Calculated properties

HISS run on SrAgO2 (space group P4/mmm), +1.6% uniaxial strain along [001], other dimensions held (remark: without LO-TO splitting) finished: ω_max(Γ) = 575 cm⁻¹
PET-OMAD-S (machine-learned potential) run on ordered GeSe1.5S0.5 (space group Fmm2) (remark: without LO-TO splitting) finished: ω_max(Γ) = 331 cm⁻¹